First-principles data

With HSE06, we obtain for GaVO$_{3}$ in P6$_{3}$/mmc, hexagonal an enthalpy of formation of -2.31 eV per atom.
Calculations on PaMn$_{2}$GaSn in I4mm, tetragonal with r2SCAN yield a maximum local magnetic moment of 3.73 μB, a μ_0M_s of 0.11 T, an abs(P(E$_{F}$)) of 39 % and a min(E$_{non}$-FM) − E$_{FM}$ of -17 meV per magnetic atom.
Calculations on TaOsAs in F$\bar{4}$3m, cubic with r2SCAN yield a volume per atom of 17.9 Å³ per atom.
Calculations on BiFe$_{3}$O$_{6}$ in Pna2$_{1}$, orthorhombic with r²SCAN+U yield an enthalpy of formation of -1.58 eV per atom.